At the r2SCAN level, a Ga atom (bonded to 4 O at 1.81 to 1.88 Å) (the higher in coupling of 2 such) in InGaZnO₄ (amorphous, low density, 4.75 g/cm³) (defect-free, quenched sample 1) (remark: such values missed their lab check; a learned potential made the glass) shows a ⁷¹Ga NMR quadrupolar coupling parameter C_Q of 17.4 MHz and an electric field gradient asymmetry parameter of 0.77.